Computed values

- HfO2 (space group Pca21), La on Hf's site next to Mg on Hf's site, charge 0, spin 1/2, about C1 symmetry, nucleus: La with 8 O at 2.19 to 2.99 Å, part of the defect, 4.04 Å from the atom with the most spin: HSE06 (remark: the electron may be partly the host's own; the isotropic part lacks core polarization) smallest-magnitude principal value of the HFC tensor A(¹³⁹La) -0.60 MHz, principal ¹³⁹La hyperfine coupling of second-largest magnitude -0.86 MHz, eigenvalue of the ¹³⁹La hyperfine interaction tensor with the largest absolute value 2.91 MHz